{"formula": "Mg4Zn3O7", "sg": "R3", "case": "neutral O vacancy (site 1 of 3), 28-atom cell", "xc": "r²SCAN", "mean outward shift of the defect site's first shell of neighbours [Å]": -0.045, "largest shift of a host atom [Å]": 0.347}
{"formula": "tetragonal ZrRhAl5", "sg": "P4/mmm", "case": "Zn_Al defect (12-fold site), dopant: Zn, 10%", "xc": "sX-LDA", "density of states within about 0.4 eV of the Fermi level [states/eV per atom]": 0.225}
{"formula": "hexagonal Mg3La3Ir2Au", "sg": "P-62m", "case": "(10-10) surface, 13.1 Å slab", "xc": "r²SCAN+SOC", "calculated band gap [eV]": 0.00}
{"formula": "tetragonal Pt4Au5", "sg": "I4/mmm", "case": "(110) surface, 12.1 Å slab", "xc": "SG4", "remark": "doubtful", "density of states within about 0.2 eV of the Fermi level [states/eV per atom]": 0.831}
{"formula": "orthorhombic Ti5Re2Mo", "sg": "Pmm2", "xc": "HSE06", "formation energy [eV/atom]": -0.21}
{"formula": "hexagonal GdPtP", "sg": "P-6m2", "xc": "HSE06", "magnetic moment [μB/atom]": 2.39}
{"formula": "FePtPd2Ni4", "sg": "Pmmm", "case": "Ga substituting for Ni (next to 4 Ni, 4 Pd and 4 Pt), 1 in 16", "xc": "r²SCAN", "substitution energy [eV]": -1.29}
{"formula": "cubic Ag3NbS4", "sg": "P-43m", "case": "Cd_Ag defect, 1 of 12 replaced", "xc": "LDA", "remark": "doubtful: it includes the strain energy of another functional's geometry", "substitution energy [eV]": 0.57}
{"formula": "orthorhombic Sc2ZrO", "sg": "Cmmm", "case": "neutral V_O defect, 36-atom supercell", "xc": "HSE06", "density of states within about 0.4 eV of the Fermi level [states/eV per atom]": 0.657}
{"formula": "monoclinic YTiSi2O7", "sg": "C2", "xc": "PBEsol", "shear modulus (Hill average) [GPa]": 60.54, "Young's modulus (Hill average) [GPa]": 160.4, "largest spin moment on one atom [μB]": 0.731, "Poisson's ratio (Hill average)": 0.325}
{"formula": "HfFe6Sn6", "sg": "P6/mmm", "case": "(10-11) surface, 4.1 Å film", "xc": "PBEsol", "remark": "not the ground state", "mean distance to the nearest neighbour [Å]": 2.547, "distance between the film's outermost nuclei [Å]": 3.764, "shortest distance between two atoms [Å]": 2.334}
{"formula": "KLaTi2O6", "sg": "Imm2", "case": "neutral La-on-K antisite, 40-atom cell, from the pure elements", "xc": "MACE-MPA-0 (machine-learned potential)", "formation energy [eV]": -3.98}
{"formula": "trigonal Mo3VSe3Te5", "sg": "P3m1", "case": "Cr_Mo defect (site 2 of 3), 1 of 9 replaced", "xc": "PBEsol+DMFT", "largest lasting moment of a d shell in the paramagnet [μB]": 0.797, "largest instantaneous moment of a d shell [μB]": 2.198}
{"formula": "ScPdAu4", "sg": "C2/m", "case": "(010) surface, 4.3 Å film", "xc": "HSE06", "work function [eV]": 4.96}
{"formula": "trigonal Ta3Nb2V2N7", "sg": "P3m1", "xc": "PET-OMat-S (machine-learned potential)", "elastic constant C44 [GPa]": 178.4, "Poisson's ratio (Hill average)": 0.231}
{"formula": "hexagonal LaAgPb", "sg": "P6_3mc", "case": "(11-20) surface, 4.9 Å slab", "xc": "LDA", "ionization potential [eV]": 4.16}